Formula	System	Method	Remark	O 1s XPS binding energy shift (initial-state approximation) referenced to the mean of all O sites in the defect-free film [eV]	Initial-state O 1s core-level binding energy shift relative to the same atom in the defect-free structure [eV]
amorphous InGaZnO4 quenched at 270 K/ps	O atom (bonded to 2 In and 2 Ga; 2.62 Å from the defect) at an O vacancy holding one H (charge -1; as H on metal; the missing O was bonded to 2 In and 2 Ga; nearest metals Ga at 1.8 Å, Ga at 2.3 Å, In at 2.5 Å, Zn at 3.4 Å and In at 3.5 Å)	r²SCAN	not checked against measurements; a learned potential made the glass; the structure isn't a minimum in HSE06; it may ionize in a larger cell; metals trap two of the electrons, and in HSE06 such forms are almost never as stable as charge +1; includes a lasting rearrangement of the glass; without the cell's charged background, about 0.2 eV higher per unit of positive charge; with the core hole its sign may differ	0.50	0.21